According to r2SCAN+SOC, Nb3Ti5C2N6 (Pm, #6) has a density of states within about 0.4 eV of the Fermi level of 0.384 states/eV per atom.
At the HSEsol level, GaNi7As2 (I4/mmm, #139) shows a density of states within about 0.4 eV of the Fermi level of 0.268 states/eV per atom.
According to PBEsol, a neutral iridium vacancy (site 1 of 3) in SnGa3Ir4Ca2 (P-4m2, #115) (30-atom host supercell) has a density of states within about 0.4 eV of the Fermi level of 0.432 states/eV per atom.
According to TM, a neutral scandium antisite on the zirconium site in Sn2ZrSc3 (P-4m2, #115) (24-atom host supercell) has a density of states within about 0.4 eV of the Fermi level of 0.846 states/eV per atom.
According to r2SCAN, an antimony substitutional on tin in SnGe11 (R3, #146) (1-in-4 replacement) has a density of states within about 0.4 eV of the Fermi level of 0.159 states/eV per atom.
According to r2SCAN+rVV10+SOC, Au8Pd2Y (C2/m, #12) has a density of states within about 0.4 eV of the Fermi level of 0.379 states/eV per atom.
At the r2SCAN level, a neutral copper vacancy in Al2CuNi2 (R3m, #160) (35-atom host supercell) shows a density of states within about 0.4 eV of the Fermi level of 0.549 states/eV per atom.
At the PBEsol level, Sn4Ge3Si3 (Imm2, #44) shows a density of states within about 0.4 eV of the Fermi level of 0.104 states/eV per atom.